Relaxed structures from a DFT study of Mg on Si's site at the Si core of the Lomer edge dislocation in SiC (F-43m)

They can include metastable forms and reference structures, such as a clean host or a free molecule. Learned potentials proposed many of the starting structures, and made any amorphous part.

The defect in the dipole's cell (C280MgSi279, charge -2), relaxed in r2SCAN:
560
Lattice="15.3561 -15.482 -1.5404 15.3562 15.482 1.5401 0 0 12.3218" pbc="T T T"
Si 15.312 -13.823 -0.002
C 13.911 -12.654 0
C 16.957 -12.728 0.001
Si 15.747 -9.396 0
Si 18.822 -9.443 0.001
Si 12.738 -9.319 0
Si 9.73 -9.206 0
C 20.436 -8.361 -0.001
C 14.274 -8.262 0.001
C 17.307 -8.297 0.006
C 8.189 -8.195 0
C 11.271 -8.207 0
Si 6.647 -5.155 0
Si 9.724 -5.156 -0.001
Si 12.729 -5.063 -0.001
Si 15.726 -4.985 0
Si 18.82 -4.953 0
Si 21.966 -4.887 0
Si 25.124 -4.883 0
C 8.188 -4.178 -0.001
C 5.173 -4.064 0
C 11.192 -4.05 -0.002
C 14.161 -3.901 0
C 17.214 -3.86 0
C 20.339 -3.793 0
C 26.748 -3.791 0.001
C 23.544 -3.695 0
Si 6.984 -1.042 0.02
Si 9.306 -1.008 -0.003
Si 4.173 -0.676 0.015
Si 12.182 -0.661 -0.001
Si 1.128 -0.578 -0.002
Si 15.245 -0.578 0
Si 18.353 -0.516 0
Si 28.734 -0.515 0
Si 21.55 -0.367 0
Si 25.538 -0.366 0
C 5.788 0.268 0.122
C 15.062 -14.909 1.541
Si 14.075 -11.566 1.54
Si 17.123 -11.636 1.538
C 18.756 -10.561 1.542
C 15.662 -10.489 1.541
C 12.677 -10.375 1.54
Si 8.189 -7.179 1.54
Si 11.273 -7.184 1.54
Si 14.285 -7.192 1.54
Si 17.321 -7.191 1.542
Si 20.438 -7.216 1.539
Si 23.545 -7.218 1.539
C 6.642 -6.177 1.54
C 9.737 -6.176 1.539
C 12.776 -6.113 1.54
C 15.784 -6.077 1.542
C 18.868 -6.077 1.541
C 21.989 -6.039 1.541
Si 8.189 -3.181 1.544
Si 5.239 -3.023 1.545
Si 11.115 -3.002 1.538
Si 14.033 -2.814 1.54
Si 17.093 -2.758 1.54
Si 20.255 -2.67 1.54
Si 26.833 -2.667 1.541
Si 23.545 -2.541 1.54
C 9.595 -2.038 1.536
C 12.443 -1.751 1.539
C 15.464 -1.668 1.54
C 18.559 -1.612 1.541
C 28.524 -1.613 1.541
C 21.77 -1.481 1.541
C 25.315 -1.481 1.541
Si 6.138 1.366 1.526
Si 10.134 1.448 1.535
Si 3.035 1.586 1.531
Si 13.327 1.602 1.539
Si 16.418 1.662 1.54
Si 19.439 1.757 1.54
Si 27.649 1.757 1.54
Si 22.256 2.084 1.54
Si 24.833 2.084 1.54
C 8.256 2.413 1.532
C 4.747 2.649 1.543
C 11.611 2.659 1.54
C 14.77 2.757 1.541
C 17.819 2.829 1.541
C 20.703 3.047 1.541
C 26.385 3.047 1.54
C 23.544 3.321 1.54
Si 6.629 5.917 1.528
Si 9.773 5.954 1.544
Si 12.912 6.044 1.542
Si 15.988 6.086 1.541
Si 18.996 6.164 1.541
Si 22.004 6.277 1.54
C 8.193 7.106 1.54
C 11.314 7.143 1.547
C 14.425 7.18 1.542
C 17.458 7.217 1.541
C 20.463 7.274 1.54
Si 18.993 10.412 1.54
Si 12.915 10.536 1.541
Si 16 10.494 1.541
C 14.515 11.622 1.541
C 17.559 11.57 1.541
C 6.772 -2.086 1.557
C 3.902 -1.786 1.55
Si 15.315 -13.823 3.081
C 13.915 -12.654 3.081
C 16.965 -12.728 3.081
Si 15.748 -9.397 3.081
Si 18.826 -9.449 3.081
Si 12.739 -9.32 3.08
Si 9.731 -9.206 3.08
C 20.434 -8.361 3.081
C 14.276 -8.262 3.081
C 17.312 -8.302 3.081
C 8.19 -8.196 3.08
C 11.273 -8.208 3.08
Si 6.65 -5.161 3.082
Si 9.729 -5.162 3.083
Si 12.731 -5.065 3.08
Si 15.727 -4.984 3.081
Si 18.821 -4.953 3.081
Si 21.966 -4.886 3.081
Si 25.123 -4.883 3.081
C 8.194 -4.187 3.085
C 5.173 -4.072 3.085
C 11.194 -4.052 3.079
C 14.161 -3.9 3.08
C 17.214 -3.859 3.081
C 20.339 -3.792 3.081
C 26.748 -3.791 3.081
C 23.543 -3.694 3.081
Si 7.022 -1.048 3.08
Si 9.326 -1.03 3.078
Si 4.165 -0.694 3.08
Si 12.188 -0.669 3.08
Si 1.124 -0.587 3.079
Si 15.245 -0.58 3.081
Si 18.353 -0.516 3.081
Si 28.734 -0.516 3.08
Si 21.55 -0.367 3.081
Si 25.538 -0.366 3.081
C 5.878 0.363 3.107
C 10.479 0.381 3.08
C 2.788 0.506 3.081
C 13.577 0.517 3.081
C 16.665 0.576 3.081
C 19.761 0.672 3.081
C 27.324 0.671 3.081
C 22.725 1.067 3.081
C 24.362 1.067 3.081
Si 8.201 3.561 3.07
Si 4.901 3.748 3.074
Si 11.472 3.762 3.079
Si 14.61 3.85 3.08
Si 17.659 3.918 3.081
Si 20.611 4.1 3.081
Si 26.48 4.099 3.08
Si 23.545 4.287 3.081
C 6.6 4.769 3.077
C 9.791 4.79 3.083
C 12.979 4.924 3.081
C 16.071 4.992 3.081
C 19.056 5.107 3.081
C 22.015 5.268 3.081
C 25.075 5.269 3.08
Si 11.304 8.282 3.083
Si 14.409 8.291 3.082
Si 17.445 8.286 3.081
Si 20.46 8.298 3.08
C 9.744 9.446 3.082
C 12.869 9.412 3.083
C 15.943 9.398 3.081
C 18.952 9.36 3.081
Si 14.637 12.725 3.081
Si 17.684 12.652 3.086
C 16.258 13.807 3.081
C 15.062 -14.909 4.621
Si 14.075 -11.566 4.622
Si 17.123 -11.636 4.623
C 18.756 -10.56 4.619
C 15.662 -10.489 4.621
C 12.678 -10.375 4.621
Si 8.19 -7.182 4.621
Si 11.275 -7.187 4.621
Si 14.286 -7.192 4.621
Si 17.322 -7.191 4.62
Si 20.438 -7.216 4.623
Si 23.545 -7.218 4.622
C 6.643 -6.181 4.621
C 9.741 -6.182 4.621
C 12.777 -6.114 4.621
C 15.785 -6.077 4.62
C 18.868 -6.077 4.621
C 21.989 -6.039 4.621
Si 8.188 -3.176 4.621
Si 5.245 -3.024 4.621
Si 11.118 -3.008 4.621
Si 14.034 -2.815 4.621
Si 17.093 -2.758 4.621
Si 20.255 -2.67 4.621
Si 26.833 -2.668 4.621
Si 23.545 -2.541 4.621
C 6.768 -2.061 4.621
C 9.598 -2.043 4.621
C 3.918 -1.774 4.621
C 12.443 -1.753 4.621
C 15.464 -1.668 4.621
C 18.559 -1.612 4.621
C 28.526 -1.613 4.621
C 21.77 -1.481 4.621
C 25.316 -1.481 4.621
Si 6.22 1.419 4.621
Si 10.135 1.437 4.621
Si 3.045 1.589 4.621
Si 13.325 1.6 4.621
Si 16.416 1.662 4.621
Si 19.439 1.757 4.621
Si 27.65 1.757 4.621
Si 22.256 2.084 4.621
Si 24.834 2.084 4.621
C 8.203 2.406 4.621
C 4.773 2.652 4.621
C 11.6 2.657 4.621
C 14.765 2.757 4.621
C 17.817 2.829 4.621
C 20.702 3.047 4.621
C 26.386 3.047 4.621
C 23.544 3.321 4.621
Si 6.625 5.926 4.621
Si 9.76 5.942 4.621
Si 12.906 6.04 4.621
Si 15.985 6.085 4.621
Si 18.995 6.163 4.621
Si 22.004 6.276 4.621
C 8.19 7.105 4.621
C 11.306 7.134 4.621
C 14.42 7.178 4.621
C 17.456 7.215 4.62
C 20.462 7.273 4.62
Si 18.992 10.406 4.623
Si 12.915 10.537 4.621
Si 15.997 10.49 4.623
C 14.515 11.622 4.621
C 17.557 11.563 4.624
C 5.879 0.364 6.135
Si 15.312 -13.823 6.164
C 13.911 -12.654 6.161
C 16.957 -12.728 6.161
Si 15.747 -9.396 6.162
Si 18.822 -9.443 6.161
Si 12.739 -9.319 6.162
Si 9.731 -9.206 6.162
C 20.436 -8.361 6.162
C 14.274 -8.262 6.161
C 17.308 -8.297 6.156
C 8.19 -8.195 6.162
C 11.272 -8.208 6.162
Si 6.65 -5.161 6.16
Si 9.729 -5.162 6.16
Si 12.731 -5.065 6.162
Si 15.728 -4.986 6.161
Si 18.82 -4.953 6.162
Si 21.967 -4.887 6.162
Si 25.123 -4.883 6.161
C 8.194 -4.187 6.157
C 5.173 -4.072 6.157
C 11.195 -4.052 6.163
C 14.162 -3.902 6.162
C 17.214 -3.86 6.161
C 20.339 -3.793 6.161
C 26.748 -3.791 6.161
C 23.544 -3.695 6.161
Si 7.022 -1.049 6.162
Si 9.326 -1.03 6.164
Si 4.165 -0.694 6.162
Si 12.188 -0.669 6.162
Si 1.124 -0.587 6.163
Si 15.245 -0.58 6.162
Si 18.353 -0.516 6.161
Si 28.734 -0.516 6.162
Si 21.55 -0.367 6.161
Si 25.539 -0.366 6.161
C 10.479 0.381 6.163
C 2.788 0.506 6.161
C 13.577 0.517 6.162
C 16.665 0.576 6.161
C 19.761 0.672 6.161
C 27.324 0.671 6.161
C 22.725 1.067 6.161
C 24.363 1.067 6.161
Si 8.201 3.561 6.173
Si 4.901 3.748 6.169
Si 11.472 3.762 6.163
Si 14.61 3.851 6.162
Si 17.659 3.918 6.161
Si 20.611 4.1 6.161
Si 26.48 4.1 6.161
Si 23.545 4.287 6.161
C 6.6 4.769 6.166
C 9.791 4.79 6.16
C 12.979 4.924 6.161
C 16.071 4.992 6.161
C 19.056 5.107 6.161
C 22.015 5.269 6.161
C 25.075 5.269 6.161
Si 11.304 8.282 6.159
Si 14.408 8.289 6.161
Si 17.443 8.284 6.161
Si 20.46 8.296 6.161
C 9.744 9.445 6.161
C 12.868 9.411 6.159
C 15.941 9.394 6.161
C 18.951 9.356 6.161
Si 14.637 12.723 6.161
Si 17.685 12.652 6.161
C 16.261 13.807 6.161
C 15.054 -14.911 7.702
Si 14.072 -11.566 7.703
Si 17.12 -11.636 7.708
C 15.658 -10.488 7.701
C 18.745 -10.543 7.686
C 12.675 -10.375 7.702
Si 8.189 -7.18 7.702
Si 11.273 -7.184 7.702
Si 14.285 -7.193 7.702
Si 17.322 -7.194 7.701
Si 20.437 -7.217 7.703
Si 23.548 -7.218 7.703
C 6.642 -6.177 7.702
C 9.737 -6.176 7.703
C 12.776 -6.113 7.702
C 15.785 -6.078 7.701
C 18.868 -6.078 7.702
C 21.99 -6.04 7.702
Si 8.19 -3.181 7.698
Si 5.239 -3.023 7.697
Si 11.115 -3.003 7.704
Si 14.033 -2.814 7.702
Si 17.093 -2.758 7.702
Si 20.255 -2.67 7.702
Si 26.834 -2.667 7.701
Si 23.545 -2.541 7.702
C 6.772 -2.087 7.684
C 9.594 -2.038 7.707
C 3.902 -1.786 7.692
C 12.443 -1.751 7.703
C 15.464 -1.668 7.702
C 18.559 -1.612 7.701
C 28.524 -1.613 7.701
C 21.77 -1.482 7.701
C 25.315 -1.482 7.701
Si 6.139 1.367 7.716
Si 10.134 1.448 7.707
Si 3.035 1.586 7.711
Si 13.327 1.602 7.703
Si 16.418 1.662 7.702
Si 19.439 1.757 7.702
Si 27.649 1.757 7.702
Si 22.256 2.084 7.701
Si 24.833 2.084 7.702
C 8.255 2.413 7.71
C 4.747 2.649 7.699
C 11.611 2.658 7.702
C 14.77 2.757 7.702
C 17.819 2.829 7.702
C 20.703 3.047 7.701
C 26.385 3.047 7.701
C 23.544 3.321 7.701
Si 6.629 5.917 7.715
Si 9.773 5.954 7.699
Si 12.912 6.044 7.7
Si 15.988 6.085 7.702
Si 18.996 6.163 7.702
Si 22.005 6.276 7.702
C 8.193 7.106 7.702
C 11.314 7.143 7.696
C 14.424 7.18 7.701
C 17.457 7.216 7.702
C 20.463 7.273 7.702
Si 18.992 10.406 7.7
Si 12.915 10.535 7.701
Si 15.998 10.489 7.7
C 14.515 11.621 7.701
C 17.557 11.563 7.698
C 5.788 0.268 9.119
Si 15.309 -13.818 9.242
C 13.903 -12.655 9.242
C 16.935 -12.736 9.242
Si 18.824 -9.452 9.242
Si 15.746 -9.397 9.242
Si 12.737 -9.319 9.242
Si 9.73 -9.206 9.242
C 20.436 -8.362 9.242
C 14.274 -8.262 9.242
C 17.309 -8.301 9.242
C 8.189 -8.195 9.242
C 11.271 -8.207 9.242
Si 6.647 -5.156 9.243
Si 9.724 -5.156 9.244
Si 12.729 -5.063 9.243
Si 15.727 -4.985 9.242
Si 18.82 -4.953 9.242
Si 21.967 -4.887 9.242
Si 25.124 -4.883 9.242
C 8.188 -4.178 9.244
C 5.173 -4.065 9.242
C 11.192 -4.05 9.244
C 14.161 -3.901 9.242
C 17.214 -3.86 9.242
C 20.339 -3.793 9.242
C 26.749 -3.791 9.242
C 23.544 -3.695 9.242
Si 6.984 -1.042 9.222
Si 9.306 -1.008 9.245
Si 4.173 -0.676 9.227
Si 12.182 -0.661 9.243
Si 1.128 -0.578 9.244
Si 15.245 -0.578 9.242
Si 18.353 -0.516 9.242
Si 28.734 -0.515 9.242
Si 21.55 -0.367 9.242
Si 25.538 -0.366 9.242
C 10.484 0.389 9.246
C 2.772 0.505 9.243
C 13.582 0.517 9.242
C 16.668 0.575 9.242
C 19.762 0.671 9.242
C 27.321 0.67 9.242
C 22.725 1.067 9.242
C 24.362 1.067 9.242
Si 11.493 3.769 9.244
Si 14.619 3.852 9.243
Si 17.663 3.918 9.242
Si 20.612 4.1 9.242
Si 26.479 4.1 9.242
Si 23.545 4.287 9.242
C 9.826 4.821 9.228
C 12.993 4.93 9.24
C 16.077 4.993 9.242
C 19.059 5.107 9.242
C 22.016 5.269 9.242
C 25.074 5.269 9.242
Si 11.306 8.282 9.24
Si 14.411 8.291 9.241
Si 17.445 8.286 9.242
Si 20.46 8.298 9.242
C 9.746 9.446 9.241
C 12.87 9.411 9.241
C 15.944 9.398 9.242
C 18.953 9.36 9.242
Si 14.637 12.725 9.242
Si 17.684 12.652 9.237
C 16.258 13.806 9.242
Si 8.275 3.567 9.261
Si 4.876 3.728 9.275
C 6.614 4.755 9.252
C 15.054 -14.911 10.782
Si 14.072 -11.566 10.781
Si 17.12 -11.636 10.776
C 15.657 -10.488 10.783
C 18.745 -10.543 10.798
C 12.675 -10.374 10.782
Si 8.188 -7.179 10.782
Si 11.272 -7.184 10.782
Si 14.284 -7.192 10.782
Si 17.322 -7.194 10.782
Si 20.437 -7.217 10.78
Si 23.548 -7.218 10.781
C 6.641 -6.176 10.782
C 9.736 -6.177 10.782
C 12.775 -6.114 10.782
C 15.784 -6.078 10.782
C 18.867 -6.078 10.782
C 21.99 -6.04 10.782
Si 8.177 -3.162 10.782
Si 5.237 -3.009 10.782
Si 11.109 -2.997 10.782
Si 14.031 -2.812 10.782
Si 17.092 -2.758 10.782
Si 20.255 -2.67 10.782
Si 26.834 -2.667 10.782
Si 23.545 -2.541 10.782
C 6.76 -2.054 10.782
C 9.588 -2.03 10.782
C 3.91 -1.765 10.782
C 12.44 -1.749 10.782
C 15.463 -1.668 10.782
C 18.558 -1.612 10.782
C 28.524 -1.613 10.782
C 21.77 -1.482 10.782
C 25.315 -1.481 10.782
Mg 6.404 1.475 10.782
Si 10.164 1.497 10.782
Si 3.063 1.619 10.782
Si 13.341 1.609 10.782
Si 16.424 1.664 10.782
Si 19.442 1.757 10.782
Si 27.646 1.758 10.782
Si 22.256 2.084 10.782
Si 24.832 2.084 10.782
C 8.487 2.49 10.782
C 4.628 2.713 10.782
C 11.661 2.661 10.782
C 14.786 2.758 10.782
C 17.824 2.828 10.782
C 20.704 3.047 10.782
C 26.382 3.047 10.782
C 23.543 3.321 10.782
Si 6.632 5.915 10.782
Si 9.778 5.954 10.782
Si 12.916 6.044 10.782
Si 15.99 6.086 10.782
Si 18.997 6.164 10.782
Si 22.004 6.277 10.782
C 8.197 7.108 10.782
C 11.318 7.143 10.782
C 14.427 7.181 10.782
C 17.459 7.217 10.782
C 20.464 7.275 10.782
Si 18.993 10.411 10.782
Si 12.916 10.536 10.782
Si 16.001 10.494 10.782
C 14.515 11.622 10.782
C 17.559 11.57 10.782
C 10.484 0.389 12.318
C 2.772 0.505 12.321
C 13.582 0.517 12.322
C 16.668 0.575 12.322
C 19.762 0.671 12.322
C 27.321 0.67 12.322
C 22.725 1.067 12.322
C 24.361 1.067 12.322
Si 8.275 3.568 12.303
Si 4.876 3.728 12.289
Si 11.493 3.769 12.321
Si 14.619 3.852 12.322
Si 17.663 3.918 12.322
Si 20.612 4.1 12.322
Si 26.478 4.1 12.322
Si 23.545 4.287 12.322
C 6.614 4.755 12.312
C 9.826 4.821 12.336
C 12.994 4.931 12.324
C 16.077 4.994 12.323
C 19.059 5.108 12.322
C 22.016 5.269 12.322
C 25.074 5.269 12.322
Si 11.306 8.283 12.324
Si 14.411 8.292 12.323
Si 17.446 8.287 12.322
Si 20.46 8.299 12.322
C 9.746 9.446 12.323
C 12.87 9.412 12.323
C 15.944 9.399 12.323
C 18.952 9.361 12.322
Si 14.638 12.727 12.322
Si 17.691 12.665 12.322
C 16.257 13.808 12.322
